## silicon (001) (clean, 2x1 reconstruction), band of the twist of SiH2 bonded to C and Ge (mixed with the rock of CH3 bonded to Si; one mode per cell) at the reacting site after the step SiH3CH3(g) → SiH2CH3* + H* (at the two atoms of one dimer (bare Si and bare Ge)), 2.4 nm² supercell
PBEsol results
remark: the product may have lower forms
harmonic wavenumber: 572 cm-1

## hydroxylated (101) face of α-cristobalite SiO2 with 4.9 OH nm⁻² present as single silanols, loss peak (mostly the O-H stretch of hydrogen-bonded OH bonded to Si) in the infrared difference spectrum (after less before, reacting groups only, field normal to the surface, 20 cm-1 line width) of the step O-Hf(C5H5)(NMe2)2* → O-HfH(C5H5)(NMe2)* + MeN=CH2 (earlier: HfCp(NMe2)3 binds at O-H and loses NMe2 as HNMe2), 1.6 nm² supercell
r²SCAN+rVV10 results
remark: such values missed their lab check in r2SCAN+rVV10; the product may have lower forms
harmonic wavenumber: 2596 cm-1